{"formula": "trigonal CoNi3SiGe", "sg": "P3m1, #156", "xc": "DFT-PBEsol", "DOS near EF (about ±0.2 eV) [states/eV per atom]": 0.577}
{"formula": "orthorhombic Zr2Cr2CN3", "sg": "Imm2, #44", "case": "spins alternating (001) planes", "xc": "DFT-PBEsol", "DOS near EF (about ±0.4 eV) [states/eV per atom]": 0.526, "maximum local spin moment [Bohr magnetons]": 0.606, "energy difference ΔE relative to the ferromagnetically initialised solution [meV per Cr atom]": 7.14}
{"formula": "monoclinic TeAsI", "sg": "P2_1/m, #11", "xc": "HSE06+D3", "mean atomic volume [Å3/atom]": 33.2}
{"formula": "tetragonal Ti4Mn3Fe", "sg": "I4/mmm, #139", "case": "-0.8% uniaxial strain along [001]", "xc": "DFT-r2SCAN", "DOS near EF (about ±0.4 eV) [states/eV per atom]": 1.072, "E_strained − E_unstrained [meV/atom]": 0.904, "σ (uniaxial, tension positive) [GPa]": -2.558}
{"formula": "trigonal BaOsGeO6", "sg": "P-31m, #162", "xc": "MACE-MPA-0 (machine-learned potential)", "transverse wave speed cT in a polycrystalline solid [km/s]": 1.981, "elastic-constant Debye temperature TD [K]": 265.1}
{"formula": "orthorhombic Yb3Ag2HgGe3", "sg": "Ima2, #46", "xc": "DFT-HSE06", "remark": "doubtful: it includes the strain energy of another functional's geometry", "formation enthalpy [eV/atom]": -0.43}
{"formula": "V2Mn3CoSi2", "sg": "R3m", "xc": "SG4", "mean atomic volume [Å3/atom]": 10.9}
{"formula": "rhombohedral Cd4HgSe2Te3", "sg": "R3m, #160", "case": "+2.4% uniaxial strain along [11-20]", "xc": "DFT-HSE06", "mean atomic volume [Å3/atom]": 33.0}